Simulation summary

Formula & Symmetry & Method & Formation enthalpy [eV/atom] \\
\hline
monoclinic Hf3 N4 & C2/m & PBEsol & -1.74 \\
Mn2Si & I4/mmm & r2SCAN & -0.20 \\